When CaCu₃Si₂ (space group P6₃/mmc) is calculated with BEEF-vdW (remark: doubtful: it includes the strain energy of another functional's geometry), the energy relative to the P6/mmm phase is -29.91 meV per atom.